{"formula": "LiSm9Ir4O24", "sg": "I41", "xc": "HSE06", "remark": "4f levels left out", "computed bandgap [eV]": 1.70}
{"formula": "TiO₂", "sg": "C2/m", "lab value": "TiO2 (phase not stated): band gap = 3.0 eV (298 K)", "xc": "HSE06", "computed bandgap [eV]": 4.50}
{"formula": "La2Ti2O5S2", "sg": "I4/mmm", "xc": "HSE06", "computed bandgap [eV]": 2.07}
{"formula": "MgNbB4", "sg": "Pmmm", "xc": "r2SCAN", "computed bandgap [eV]": 0.00}